{"compound": "Ga₂S₃", "space_group": "C2/c", "method": "DFT (r2SCAN)", "theoretical bandgap [eV]": 2.65, "observed": "Ga2S3 (α, monoclinic, Cc): optical gap 3.44 eV"}